Simulation summary

DFT (r2SCAN) run on SrLu2O4 (Cmcm) finished: maximum directional lattice thermal conductivity at room temperature from the Boltzmann transport equation with r2SCAN = 12.42 W/mK